DFT results

DFT (r2SCAN) run on YIrPdIn [F-43m] finished: plasma energy ħω_p = 5.40 eV, Fermi-surface rms average of vF = 6.82 ×10⁵ m/s, ρλ = 11.7 ×10⁻¹⁶ Ω m²